At the r²SCAN on HSE06 geometries level, the C_Al–Ga_Al center in alpha-Al2O3 (space group R-3c) (charge +3, spin 1, about C1 symmetry, nucleus: Al with 6 O at 1.83 to 2.00 Å, 3.26 Å from the atom with the most spin) (remark: the sign means little, as η is near 1) shows a ²⁷Al C_Q of -3.30 MHz.
At the DD-PBE0 on HSE06 geometries level, C on N's site next to C on N's site in wurtzite AlN (space group P63mc) (charge +1, spin 1/2, about Cs symmetry, nucleus: Al with 2 N at 1.82 Å and 2 C at 1.87 to 1.97 Å, 1.87 Å from the atom with the most spin) (remark: this charge is never the stable one) shows a ²⁷Al C_Q of 16.5 MHz and a spin density integrated over the atom's Voronoi cell of -0.002 electrons.